DFT results

Task: estimate the ωB97M-V//ωB97X-D3(BJ) result for the gas-phase dissociation Ir(acac)(CO)2 → Ir(CO)2 + acac (acac: acetylacetonato) (remark: not checked against measurements).
Answer: bond dissociation energy at 0 K 4.36 eV

Task: estimate the ωB97M-V//ωB97X-D3(BJ) result for the gas-phase dissociation ZnEt(NCO) → Zn(NCO) + C2H5 (remark: not checked against measurements).
Answer: bond dissociation energy at 0 K 3.08 eV

Q: What does B2GP-PLYP-D3(BJ)//ωB97X-D3(BJ) give for the gas-phase dissociation Co(MeCp)H → Co(MeCp) + H (remark: not checked against measurements)?
A: The bond dissociation energy at 0 K is 2.66 eV.

Task: estimate the r2SCAN-D4//ωB97X-D3(BJ) result for the WCl3 + F channel of gas-phase WFCl3 dissociation (remark: not checked against measurements).
Answer: bond dissociation energy at 0 K 5.25 eV

Task: estimate the PBE0-D3(BJ)//ωB97X-D3(BJ) result for the reaction ZrCl3(OSiH3)(g) → ZrCl3(g) + SiH3O(g) (remark: not checked against measurements).
Answer: bond dissociation energy at 0 K 5.54 eV

Q: What does PBE0-D3(BJ)//ωB97X-D3(BJ) give for the GaI2 + F channel of gas-phase GaFI2 dissociation (remark: not checked against measurements)?
A: The bond dissociation energy at 0 K is 4.86 eV.

Task: estimate the PBE0-D3(BJ)//ωB97X-D3(BJ) result for the gas-phase dissociation RuMeCl3 → RuMeCl2 + Cl (remark: not checked against measurements; a ground state's spin is unsure).
Answer: bond dissociation energy at 0 K 2.52 eV

Q: What does PBE0-D3(BJ)//ωB97X-D3(BJ) give for the gas-phase dissociation Sc(SiH3)Cl2 → Sc(SiH3)Cl + Cl (remark: not checked against measurements)?
A: The bond dissociation energy at 0 K is 5.19 eV.

Task: estimate the CCSD(T)//ωB97X-D3(BJ) result for the TaH2F + F channel of gas-phase TaH2F2 dissociation (remark: not checked against measurements).
Answer: bond dissociation energy at 0 K 6.68 eV

Task: estimate the r2SCAN-D4//ωB97X-D3(BJ) result for the WOF2 + O channel of gas-phase WO2F2 dissociation (remark: not checked against measurements).
Answer: bond dissociation energy at 0 K 7.44 eV

Task: estimate the ωB97M-V//ωB97X-D3(BJ) result for the gas-phase dissociation YCl3(NCMe) → YCl2(NCMe) + Cl (NCMe: acetonitrile) (remark: not checked against measurements).
Answer: bond dissociation energy at 0 K 5.23 eV

Q: What does B2GP-PLYP-D3(BJ)//ωB97X-D3(BJ) give for the reaction MgI(OH)(g) → MgI(g) + OH(g) (remark: not checked against measurements)?
A: The bond dissociation energy at 0 K is 4.54 eV.

Task: estimate the r2SCAN-D4//ωB97X-D3(BJ) result for the gas-phase dissociation Rh(acac)(C4H6) → Rh(acac) + 1,3-C4H6 (acac: acetylacetonato, ligand: butadiene) (remark: not checked against measurements; a ground state's spin is unsure).
Answer: bond dissociation energy at 0 K 3.39 eV

Task: estimate the r2SCAN-D4//ωB97X-D3(BJ) result for the reaction CoH(CO)3(g) → CoH(CO)2(g) + CO(g) (remark: not checked against measurements; the double hybrid and the other functionals disagree).
Answer: bond dissociation energy at 0 K 1.92 eV

Task: estimate the B2GP-PLYP-D3(BJ)//ωB97X-D3(BJ) result for the gas-phase dissociation PtI3 → PtI2 + I (remark: not checked against measurements; includes a large, rough spin-orbit shift).
Answer: bond dissociation energy at 0 K 1.65 eV

Q: What does ωB97M-V//ωB97X-D3(BJ) give for the reaction C2H5(g) → CH3(g) + CH2(g) (parent molecule: ethyl radical) (remark: not checked against measurements)?
A: The bond dissociation energy at 0 K is 4.28 eV.